Calculations on Ta on the Hf site paired with Sn on the Hf site in monoclinic hafnium oxide [P2_1/c] (lowest formation energy configuration for each q) with DD-r²SCAN (remark: not checked against measurements) yield a relaxation volume (charge +1, Fermi level at the valence band top) of -3.8 Å³, a relaxation volume (charge +1, Fermi level at the conduction band bottom) of -2.5 Å³, a slope of the formation energy with tensile biaxial strain in the (001) plane (charge +1, Fermi level at the valence band top) of 147 meV/% and a slope of the formation energy with tensile strain under uniaxial stress along [100] (charge +1, Fermi level at the valence band top) of 65 meV/%.
With rev-vdW-DF2//r²SCAN+rVV10, we obtain for the reaction O-SiH2I* + H2O2 → O-SiHI(OH)* + H2O (oxidant's insertion; following O-H* + SiH2I2 → O-SiH2I* + HI; the grafted Si is bonded to one O of the surface) on α-cristobalite SiO2(101) surface with 4.9 single silanol groups/nm² (cell area 1.63 nm²) (remark: not checked against measurements; a lower path may exist; other bonds change too) an activation barrier (from the adsorbed state) of 0.38 eV, a transition-state energy (relative to the separated reactants) of -0.29 eV, a reverse barrier (from the adsorbed products) of 5.09 eV and an overall barrier (largest rise from any state to a later one, desorption included) of 1.38 eV.